DFT results

Calculations on Zr2Ru3In (P4/mmm) with DFT (PBEsol) yield a D(E) averaged from about 0.2 eV below to about 0.2 eV above EF of 0.396 states/eV per atom, a G_Hill of 88.08 GPa, a VRH Young's modulus of 229.5 GPa, a C11 of 337.4 GPa, a C12 of 128.9 GPa and a C13 of 122.7 GPa.

With AFQMC, we obtain for monoclinic C2 Li1 O2 (C2/m, No. 12) a cohesive energy Ec of 5.555 eV atom⁻¹.

Calculations on cubic Co4 Hf3 V1 (Im-3m, No. 229) with PBEsol+SOC yield a total magnetic moment per atom of 0.63 μB per atom.

Calculations on CuAl3 (P2/c) with r2SCAN meta-GGA yield a ρ_calc of 4.084 g cm⁻³, an avg. NN distance rNN of 2.699 Å, a lattice constant a of 4.762 Å, a unit-cell edge length b of 5.538 Å, a unit cell dimension c of 4.745 Å and a β (conventional cell) of 110.1 degrees.

Calculations on trigonal As4 Ba3 Cu2 Mg2 (P-3m1, No. 164) with WC yield an E_form of -0.88 eV atom⁻¹.

Calculations on Pd3InCu2 (P-3m1) with optB88-vdW yield a cell volume per atom of 15.8 Å³/atom.

Calculations on VAu5 (P4/mmm) with MACE-MPA-0 (machine-learned potential) (remark: not the ground state; without LO-TO splitting) yield a maximum zone-center phonon frequency (no LO-TO splitting) of 203 cm⁻¹.

With r2SCAN meta-GGA, we obtain for trigonal ordered Hg0.25Zn0.75Se (P3m1, No. 156) a cell volume per atom of 24.3 Å³/atom.

With PET-OMAD-S+D3(BJ) (machine-learned potential), we obtain for CsMgAgS2 (Cmme) (+3% biaxial strain in the (010) plane, other dimensions held) a ΔE vs. the undeformed cell of 8.727 meV/atom and a half-trace of the in-plane stress tensor (compression negative) of 1.757 GPa.

With PET-OMat-S (machine-learned potential), we obtain for tetragonal Ag1 Hf2 N1 Zr1 (P4/mmm, No. 123) (remark: without LO-TO splitting) a maximum zone-center phonon frequency (no LO-TO splitting) of 567 cm⁻¹.

Calculations on BeCdSe2 (Pmn21) with HISS+SOC yield an average electron effective mass of 0.20 mₑ.

Calculations on monoclinic As2 Ba1 Ge1 O8 (C2/m, No. 12) with DFT (PBEsol) yield a theoretical band gap Eg of 3.02 eV.

With optB86b-vdW, we obtain for monoclinic Bi1 S6 Sb3 (Cm, No. 8) (at a pressure of 1.5 GPa) a theoretical minimum direct band gap of 0.405 eV.

Calculations on tetragonal Be1 Pb3 S4 (I-42m, No. 121) with DFT (PBEsol) yield a theoretical minimum direct band gap of 0.198 eV.

With SevenNet-l3i5 (machine-learned potential), we obtain for rhombohedral La2 O6 Sn1 Sr1 (R-3, No. 148) a C44 of 38.99 GPa, a Poisson's ratio (Voigt–Reuss–Hill average) of 0.277, a longitudinal acoustic velocity (polycrystalline average) of 5.061 km/s, a transverse wave speed cT in a polycrystalline solid of 2.809 km/s and a Debye temperature (elastic) of 367.9 K.

With PET-MAD-S 1.6 (machine-learned potential), we obtain for orthorhombic Cu1 V2 (Fmmm, No. 69) (cell parameters taken from V2Pd) (remark: doubtful: it relaxed to a cell whose proportions differ from the given one's by over 8%; without LO-TO splitting) a maximum zone-center phonon frequency (no LO-TO splitting) of 260 cm⁻¹.